First-principles data

r2SCAN ΔSCF on r2SCAN+rVV10 geometries gives a surface Zr atom (bonded to 6 O, and to O of the adsorbate; 1.3 Å below the adsorbate-free surface's top heavy atom) beside reacted dicobalt hexacarbonyl tert-butylacetylene (rearranged) on hydroxylated monoclinic ZrO2(-111), with 4.5 bridging OH per nm² (coverage 0.75 per nm²) (remark: its lab check passed, but had no case like this; other products may be lower; less sure for a transition metal in a compound) a binding energy offset of the zirconium 3d5/2 photoemission peak from the substrate's own peak of 0.10 eV, a ΔBE_initial(Zr 3d5/2) vs. substrate peak of 0.14 eV and a Zr 3d5/2 final-state shift vs. the substrate line of -0.04 eV.